Simulation summary

[rev-vdW-DF2] L11 PtCu in R-3m (remark: without LO-TO splitting): top zone-centre optical mode = 228 cm⁻¹
[r²SCAN] NbCr3C4 (niobium chromium carbide) in Pm-3m: density of states within about 0.4 eV of the Fermi energy = 0.550 states/eV per atom, spin polarization P close to the Fermi level = 76.82 %, Γ-point frequency of the computational cell's topmost phonon branch = 665.8 cm⁻¹, maximum local spin moment = 2.246 Bohr magnetons
[PET-OMat-S (machine-learned potential)] Pd-Ni-Ga compound PdNi2Ga in P4/mmm, ε_biax = -0.8% in the (110) plane: strain energy = 1.426 meV/atom, mean in-plane stress (negative in compression) = -2.244 GPa
[PET-OMat-S (machine-learned potential)] Cs2SnH6 (cesium tin hydride) in Fm-3m: VRH shear modulus G = 5.57 GPa, isotropic Young's modulus in the Voigt–Reuss–Hill (VRH) scheme = 14.21 GPa, elastic stiffness constant C11 = 17.52 GPa, elastic stiffness constant C12 = 7.09 GPa, elastic stiffness constant C44 = 5.82 GPa, ν_H = 0.276
[LDA] Ir6Zn3AlGa2 in Immm (remark: doubtful: it includes the strain energy of another functional's geometry): formation energy = -0.45 eV/atom
[LDA] Cs2Cd2SnTe4 (cesium cadmium tin telluride) in C2/m, uniaxial strain ∥ [100]: -3%: calculated direct gap E_g,dir = 1.391 eV
[GGA-PBEsol] Ga2AlPAs2 in P3m1: calculated band gap = 1.01 eV
[r²SCAN+D3(BJ)] Hf2PtS4Te2 in Cm: formation energy = -1.12 eV/atom
[r²SCAN] magnesium dioxide (MgO2) in Pa-3, uniaxial strain ∥ [001]: +1.5% (remark: without LO-TO splitting): top zone-centre optical mode = 904 cm⁻¹
[MACE-MPA-0 (machine-learned potential)] RbNaH2I4 in I222: formation energy = -0.83 eV/atom
[HSEsol] K3MgCoBiO6 in C2: net magnetization = 0.25 μB/atom
[PET-OMAD-S (machine-learned potential)] ScGa2AlN4 (scandium gallium aluminum nitride) in P2/m (remark: without LO-TO splitting): top zone-centre optical mode = 683 cm⁻¹
[GGA-PBEsol] Ti-Cu-Ag compound Ti4CuAg in P4/mmm: formation energy = -0.11 eV/atom
[GGA-PBEsol] zinc carbodiimide (ZnCN2) in R-3m: a = 3.221 Å, c-axis lattice parameter = 14.00 Å, mass density = 4.176 g/cm3, average nearest-neighbour interatomic distance = 1.465 Å, smallest first-neighbour distance of carbon = 1.233 Å, maximum first-shell bond length around carbon = 1.233 Å
[r²SCAN] Fe2AlGa3 in C2 (remark: doubtful: the cell and its end members may not have kept one structure): E_mix (ref. FeAl2 and FeGa2, both Fddd) = -20.69 meV/atom
[r²SCAN] Lu3ScS3O4 in Amm2 (remark: without LO-TO splitting): top zone-centre optical mode = 577 cm⁻¹
[GGA-PBEsol] Nb2CuCS2 in P3m1, at 5 GPa (remark: without LO-TO splitting): top zone-centre optical mode = 665 cm⁻¹
[r²SCAN] Cu2Sb-type manganese aluminum germanide, ε_biax = +2% in the (110) plane: density of states within about 0.2 eV of the Fermi energy = 0.372 states/eV per atom, spin polarization P close to the Fermi level = 40.39 %, maximum local spin moment = 2.761 Bohr magnetons, strain energy = 9.811 meV/atom, mean in-plane stress (negative in compression) = 4.840 GPa; vs measured: unstrained MnAlGe (Cu2Sb type, P4/nmm): ordered moment = 1.7 μB (for Mn, M(I) site)
[r²SCAN] TaSi2C3 in P3m1: formation energy = -0.10 eV/atom
[LDA] TiMo2TaSi4 in Pmm2, -3% uniaxial strain along [010]: density of states within about 0.2 eV of the Fermi energy = 0.519 states/eV per atom
[HSE] Nb-Co-Pt compound NbCo2Pt in Fm-3m: net magnetization = 0.95 μB/atom
[HSE06+BSE] β-SrGeP2O8, uniaxial strain ∥ [010]: -1%: binding energy of the lowest Q = 0 exciton = 1.212 eV, 589 nm refractive index with excitonic contributions included = 1.743
[HSE] K2BiOF5 in I4mm: volume per atom = 19.8 Å3/atom
[r²SCAN] MgZnO2 (magnesium zinc oxide) in P-6m2, ε_biax = +2% in the (10-10) plane: calculated band gap = 1.81 eV; vs measured: Mg0.5Zn0.5O (alloy): band gap = 4.5 eV (film, metastable solid solution)
[r²SCAN] Ti-Ta-W compound Ti2TaW5 in C2/m, ε_biax = +1.5% in the (001) plane: density of states within about 0.2 eV of the Fermi energy = 0.875 states/eV per atom, strain energy = 5.603 meV/atom, mean in-plane stress (negative in compression) = 4.037 GPa
[N12] NiAlGe (nickel aluminum germanide) in F-43m, under an applied pressure of 4 GPa (remark: without LO-TO splitting): top zone-centre optical mode = 312 cm⁻¹
[LDA+U] Mg2CdZnTe4 in P-4m2, +3% biaxial strain in the (110) plane, other dimensions held (remark: doubtful): ⟨ε_∞⟩ = 7.207, isotropically averaged refractive index n(λ → ∞) = 2.684
[DD-RSH-CAM] magnesium indate (MgIn2O4) in R3m: calculated direct gap E_g,dir = 4.257 eV
[SevenNet-l3i5+D3(BJ) (machine-learned potential)] AgAuS (silver gold sulfide) in P2_1/m: compression modulus = 39 GPa
[PET-OMat-S (machine-learned potential)] Sc4SiSeS2 in P2/m: volume per atom = 19.2 Å3/atom
[GGA-PBEsol] AgAuTe2 (silver gold telluride) in P3m1: density of states within about 0.2 eV of the Fermi energy = 0.686 states/eV per atom, ⟨v_F⟩ = 5.607 10⁵ m/s, VRH shear modulus G = 4.73 GPa, isotropic Young's modulus in the Voigt–Reuss–Hill (VRH) scheme = 13.80 GPa, elastic stiffness constant C11 = 53.99 GPa, elastic stiffness constant C12 = 51.27 GPa
[B3LYP] Cs2PbCl2At2 in I4/mmm, +2% uniaxial strain along [110]: calculated direct gap E_g,dir = 3.434 eV